Sr2HfZrO6 in P4/mcc | PBEsol (remark: doubtful: it includes the strain energy of another functional's geometry) | energy relative to the I4/m ordering: 0.335 meV per atom